We ran r2SCAN on Hf3 P3 Pd4 (Pnma, No. 62) and found that its mean interband ε2 from 800 to 2500 nm is 27. When Ag3 Ca2 (R$\bar{3}$m, No. 166) is calculated with r2SCAN, the electrons per atom (filled shells, Ag 4d) is 9.9 and the band centre from the Fermi level (filled shells, Ag 4d) is -5.05 eV. When SrLaAuGe (F-43m) is calculated with r2SCAN, the interband ε2 (0.5 eV) is 107, the interband ε2 (0.75 eV) is 52, the interband ε2 (1 eV) is 25, the interband ε2 (1.25 eV) is 35, the interband ε2 (1.5 eV) is 24 and the interband ε2 (2 eV) is 23. When La1 Li2 O2 Pu1 Se2 (P4mm, No. 99) is calculated with r2SCAN shifted to the HSE06 gap, the calculated onset above band gap is 0.05 eV, the onset of direct absorption at 10 per μm is 4.80 eV, the direct absorption at 589 nm is 0.00 per μm and the efficiency of an ideal solar cell 0.5 μm thick by direct absorption is 9.0 %. When Eu1 Np1 O8 P2 (P$\bar{1}$, No. 2) is calculated with r2SCAN, the calculated whole band gap of the insulating spin is 4.64 eV. When C$_{13}$H$_{23}$BN$_{2}$ (P2$_{1}$, No. 4) is calculated with r2SCAN+rVV10, the electrons per atom (filled shells, C 2p) is 3.0, the band centre from the valence band top (filled shells, C 2p) is -4.76 eV, the electrons per atom (filled shells, H 1s) is 0.7, the band centre from the valence band top (filled shells, H 1s) is -5.18 eV, the electrons per atom (filled shells, B 2p) is 2.3 and the band centre from the valence band top (filled shells, B 2p) is -2.30 eV. We ran r2SCAN+U on Cs2 I5 Li1 Pu1 (Cmc2$_{1}$, No. 36) and found that its electrons per atom (filled shells, Cs 5p) is 6.0, its band centre from the valence band top (filled shells, Cs 5p) is -10.12 eV, its electrons per atom (filled shells, Pu 6d) is 1.4, its electrons per atom (filled shells, Pu 5f) is 6.0, its band centre from the valence band top (filled shells, Pu 5f) is -0.40 eV and its electrons per atom (filled shells, I 5p) is 5.5. When Br2 Ca2 O5 Ti2 (I4/mmm, No. 139) is calculated with r2SCAN+rVV10 shifted to the HSE06 gap, the refractive index at 589 nm (across c) is 2.10 and the refractive index at 589 nm (along c) is 2.05. We ran r2SCAN shifted to the HSE06 gap on Cu1 F9 Pd2 Rb3 (C2/m, No. 12) and found that its refractive index at long wavelengths is 1.83, its electronic permittivity is 3.35, its refractive index at 589 nm is 1.94, its birefringence at long wavelengths is 0.073, its birefringence at 589 nm is 0.082 and its Abbe number is 8.6. We ran r2SCAN on HfNb3Ga2C2 (P3m1) and found that its unscreened plasma energy of free electrons is 3.53 eV, its least unscreened plasma energy over polarisations is 2.69 eV, its lowest plasmon is 19.22 eV, its sunlight absorbed by an opaque piece is 47 %, its daylight through a 10 nm film is 24 % and its width of hyperbolic range is 0.00 eV. We ran r2SCAN on B4 Ir4 La2 Rh1 (Fmmm, No. 69) and found that its resistivity times mean free path along worst axis is 49.1 ×10⁻¹⁶ Ω m². When KCu3S2 (C2/m) is calculated with r2SCAN, the field gradient Vzz (K) is -1.42 ×10²¹ V/m², the field gradient's asymmetry (K) is 0.21, the quadrupole coupling size (K) is 2.06 MHz and the highest NQR line (K) is 1.04 MHz. When Ba2 Ir1 Mn1 O6 (Fm$\bar{3}$m, No. 225) is calculated with r2SCAN+U, the other spins edge below the valence band top is 0.53 eV and the other spins edge above the conduction band bottom is 2.51 eV. When Co3 Cr1 S4 (P$\bar{4}$3m, No. 215) is calculated with r2SCAN with spin–orbit coupling, the orbital moments (spins along [110], Co) is 0.077 μB, the orbital moments (spins along [110], Cr) is -0.009 μB, the orbital moments (spins along c, Co) is 0.083 μB and the orbital moments (spins along c, Cr) is 0.005 μB. When Cr1 P1 S4 (C2/m, No. 12) is calculated with r2SCAN+rVV10 shifted to the HSE06 gap, the refractive index at 589 nm (perpendicular to the ab plane) is 2.51, the refractive index at 589 nm (along b) is 2.95 and the refractive index at 589 nm (along a) is 3.01. We ran r2SCAN on La4MgGe2 (Cc) and found that its states at the Fermi level is 0.76 per eV per atom. When P3 V4 (Cmcm, No. 63) is calculated with r2SCAN, the electrons per atom (filled shells, V 3d) is 4.1, the band centre from the Fermi level (filled shells, V 3d) is -2.38 eV, the electrons per atom (filled shells, P 3p) is 3.7 and the band centre from the Fermi level (filled shells, P 3p) is -4.58 eV. We ran r2SCAN+rVV10 shifted to the HSE06 gap on Rb2 S2 Se1 Si1 (C2/m, No. 12) and found that its refractive index at long wavelengths is 1.94, its electronic permittivity is 3.75, its refractive index at 589 nm is 1.99, its birefringence at long wavelengths is 0.130, its birefringence at 589 nm is 0.156 and its Abbe number is 22. When Ba2 Pt1 (P$\bar{3}$m1, No. 164) is calculated with r2SCAN+rVV10, the bulk modulus is 16 GPa. When La2Ir2Si (C2/c) is calculated with r2SCAN, the states at the Fermi level is 0.59 per eV per atom. We ran r2SCAN+rVV10 on Cs6MnTe4 (P63mc) and found that its electrons per atom (filled shells, Te 5p) is 5.3 and its band centre from the valence band top (filled shells, Te 5p) is -0.93 eV. When As3 Ba1 Ni3 (Pm$\bar{3}$n, No. 223) is calculated with r2SCAN, the elastic constant (C11) is 102 GPa, the elastic constant (C12) is 87.0 GPa and the elastic constant (C44) is 4.8 GPa. We ran r2SCAN+rVV10 on Ca6 Pt1 Te2 (P$\bar{6}$2m, No. 189) and found that its volume is 29.6 Å³ per atom. We ran r2SCAN on Al3 Fe1 Sc2 (P6$_{3}$/mmc, No. 194) and found that its formation energy is -0.46 eV per atom.